Computed values

When a surface Ti atom (bonded to 3 O, and to 2 F and Cl of the adsorbate; 1.2 Å above the adsorbate-free surface's top heavy atom) beside reacted ClF3 (split into Cl (on Ti), 2 × F (on Ti) and HF (with H from the slab, with no bond to the surface)) on O-terminated TiN(111) (1 ML of O on the sites of the next N layer, with H on one third of the O atoms) (coverage 1.08 per nm²) is calculated with RPBE ΔSCF on r2SCAN+rVV10 geometries (remark: its lab check passed, but had no case like this; an idealized termination; its calibration, in a metal, may not carry over; other products may be lower), the core-level Ti 2p3/2 binding energy (from the Fermi level, calibrated to one measured line) is 456.57 eV.

When a surface Ti atom (bonded to 7 Si, and to N of the adsorbate; level with the adsorbate-free surface's top heavy atom) beside intact adsorbed aniline on clean C54-TiSi2(001) (coverage 0.64 per nm²) is calculated with PBEsol ΔSCF on r2SCAN+rVV10 geometries (remark: its lab check passed, but had no case like this; the thin slab distorts; the surface is metastable, as it has a lower form; its calibration, in a metal, may not carry over; a bond of the surface opens), the core-level Ti 2p3/2 binding energy (from the Fermi level, calibrated to one measured line) is 453.88 eV.